{"compound": "low-density a-InGaZnO4 (ρ = 5.53 g/cm³)", "system": "Ga atom (bonded to 4 O at 1.80 to 1.89 Å), defect-free, quenched sample 7", "method": "r²SCAN", "remark": "such values missed their lab check; a learned potential made the glass", "NQCC C_Q for Ga-71 [MHz]": 19.0, "EFG asymmetry parameter η": 0.15}
{"compound": "one Pt atom on free-standing monolayer h-BN with a single B vacancy", "system": "at the transition state for passing through", "method": "r2SCAN+rVV10", "d_⊥ from the sheet mid-plane [Å]": 0.00, "net Bader charge of Pt [e]": 0.81, "local magnetic moment on the Pt atom from Hirshfeld partitioning [μ_B]": 0.44, "total spin magnetic moment [μ_B]": 1, "minimum Pt–N distance [Å]": 1.85, "E_def of the sheet [eV]": 1.26}
{"compound": "electron-induced ion-pair dissociation of gaseous Ti(GeH3)Cl3 into GeH3⁺ and TiCl3⁻", "method": "ωB97M-V//ωB97X-D3(BJ)", "remark": "not checked against measurements; far from the other functionals", "thermochemical threshold at 0 K [eV]": 7.18}
{"compound": "anatase polymorph of TiO2 with substitution of 1 Ti by Sc and 1 O by Cl in every 8 formula units", "system": "lowest arrangement found, stress-free, space group P1, the ideal anatase cell's axes a ≤ b, single domain at 0 K and fixed strain", "method": "PBEsol", "remark": "the same calculation in r2SCAN+rVV10 missed its lab check; functionals give different space groups; the cell is polar, so this may be a frozen ferroelectric's response", "lowest principal static dielectric constant": 25.7, "second-largest eigenvalue of the total (electronic + ionic) dielectric tensor": 56.5, "static dielectric constant ε_s (largest principal component)": 98.0}
{"compound": "gas-phase reaction Al(CH3CH(CH3)O)(CH3)2 + SiCl(OSiH3)3 → Al(CH3)2Cl + Si(OSiH3)3(OCH(CH3)2)", "system": "second reactant: a molecular model of a chloride; surface modeled: silica", "method": "ωB97X-D3(BJ)", "S(TS) − S(separated reactants) at 298 K and 1 bar on the singlet spin surface [J/(mol K)]": -267.2, "ZPE correction to the singlet barrier height measured from the isolated reactants [kJ mol⁻¹]": 9.6}
{"compound": "a-InGaZnO (In:Ga:Zn = 1:2:1)", "system": "O atom (bonded to 1 In and 2 Ga; 2.96 Å from the defect) at an O vacancy holding two H (charge 0; as two H on metals; the missing O was bonded to 1 In, 2 Ga and 1 Zn; nearest metals Zn at 1.9 Å, Ga at 2.0 Å, In at 2.2 Å, Ga at 3.0 Å and Ga at 3.2 Å)", "method": "LAK on r2SCAN geometries", "remark": "such values missed their lab check; a learned potential made the glass; includes a lasting rearrangement of the glass", "C_Q(¹⁷O) [MHz]": 4.05}
{"compound": "a-InGaZnO (In:Ga:Zn = 5:1:3)", "system": "O atom (bonded to 3 In and 1 Ga at 1.86 to 2.39 Å), defect-free, quenched sample 2", "method": "r2SCAN with semicore states", "remark": "such values missed their lab check; a learned potential made the glass; the sign means little, as η is near 1", "C_Q(¹⁷O) [MHz]": -1.76}
{"compound": "polar orthorhombic (Pca21) ZrO2 with Al on 6.25% of the cation sites and compensating vacancies on 1.56% of the O sites", "system": "(111) film at -1% biaxial strain, one quasi-random Zr30Al2O63 cell, uniform polarization reversal with the polar and spacer layers swapping roles", "method": "r2SCAN+rVV10", "remark": "this method missed its lab check; the polar phase is strongly distorted; real films switch at far lower fields", "intrinsic E_c from the steepest slope of the path (forward) [MV/cm]": 4.6, "theoretical intrinsic coercivity from the steepest slope of the polarization-reversal path, backward [MV/cm]": 2.2}